Computed values

amorphous multicomponent oxide with In, Ga and Zn cations in a mole ratio of 4:1:1, In atom (with a share of the trapped electrons; neighbours O at 2.05, 2.18 and 2.24 Å; nearest metal In at 2.69 Å; 2.12 Å from the defect) at an O vacancy holding one H (charge -1; as H on metal; the missing O was bonded to 4 In; nearest metals In at 1.8 Å, In at 2.1 Å, In at 2.5 Å, In at 2.5 Å and Ga at 3.4 Å) by r²SCAN ΔSCF (remark: not checked against measurements; a learned potential made the glass; it may ionize in a larger cell; metals trap two of the electrons, and in HSE06 such forms are almost never as stable as charge +1; without the cell's charged background, about 0.2 eV higher per unit of positive charge) -> In 3d binding energy relative to the average for indium in the defect-free film -0.19 eV
monoclinic HfO2 (P21/c), W on Hf's site next to a vacancy of O, on the O site with 3 Hf neighbours at a mean 2.08 Å, net spin 2 μB at charge +2 and 1 μB at charge +1, in a metastable form at charge +2 and +1 by HSE06 (remark: the host also self-traps holes; such barriers missed their lab check, and real ones can be far lower) -> classical activation energy for hole capture at charge +1, from the CC diagram 1.44 eV, non-radiative hole-capture barrier by Marcus theory, starting from charge state +1 1.46 eV